DFT results

| crystal | space group | case | theory | calculated E_gap [eV] |
|---|---|---|---|---|
| La2ScAlO6 | P4/mmm, no. 123 | - | GGA-PBEsol | 2.85 |
| BaPbZnO3 | Imm2, no. 44 | under 2.5 GPa | GGA-PBE | 1.55 |